Simulation summary

When the transition state of the gas-phase ligand exchange SiH2I2 + Al(N(CH3)2)3 → SiHI2N(CH3)2 + AlH(N(CH3)2)2 (S = 0 pathway) is calculated with ωB97X-D3(BJ), the length of the forming Al–H bond is 2.03 Å and the BO_Mayer(Al–H) of the forming bond is 0.19.